Simulation summary

Our DFT code (r2SCAN) predicts that Si(111) terminated with 2/3 CN and 1/3 N has an E_vac − E_VBM of 8.26 eV and an electron affinity χ of 7.50 eV. Our DFT code (r2SCAN) gives hydrogen on the (111) surface of germanium an E_vac − E_VBM of 4.34 eV and an electron affinity χ of 3.98 eV. DFT-HSE06 gives the (111) surface of diamond strained by +1% and fully terminated with equal numbers of chlorine, fluorine and hydrogen atoms an E_vac − E_VBM of 6.76 eV and an electron affinity χ of 1.51 eV. DFT-HSE06 predicts that Si(111) with mixed H/I/OH termination (1/3 ML each) under −2% strain has an E_vac − E_VBM of 5.22 eV and an electron affinity χ of 4.32 eV. VASP (HSE06) gives the Si(111) surface with 2/3 ML of H and 1/3 ML of I at a strain of −2% an E_vac − E_VBM of 5.17 eV and an electron affinity χ of 4.22 eV. Our DFT code (r2SCAN) gives (2/3 NC + 1/3 P)/3C-SiC(111) (C face) an E_vac − E_VBM of 10.1 eV and an electron affinity χ of 8.37 eV. Our DFT code (r2SCAN) predicts that Si(111) terminated with 2/3 CH₃ and 1/3 I has an E_vac − E_VBM of 4.68 eV and an electron affinity χ of 3.92 eV. DFT-HSE06 gives ⅔ H + ⅓ SH on Ge(111) at +1% strain an E_vac − E_VBM of 4.90 eV and an electron affinity χ of 4.44 eV. Our DFT code (r2SCAN) predicts that a 2:1 CN:Sb mixed monolayer on the carbon face of cubic (3C) SiC(111) strained by −1% has an E_vac − E_VBM of 8.92 eV and an electron affinity χ of 7.27 eV. VASP (HSE06) predicts that −3% strained diamond (111) with a mixed 2:1 H/OH termination has an E_vac − E_VBM of 4.26 eV.